cubic ScAl (space group Pm$\bar{3}$m), Fe impurity, rich limits from the elemental reference phases or the onset of spontaneous vacancy formation, neglecting secondary compound phases by optB86b-vdW on r2SCAN geometries (remark: the same calculation in r2SCAN missed its lab check; may not be converged with the cell's size; this route is in doubt) -> equilibrium activation energy of diffusion by Sc vacancies, from its most stable site (Sc-rich) 4.21 eV, equilibrium activation energy of diffusion by Sc vacancies, from its most stable site (Al-rich) 1.43 eV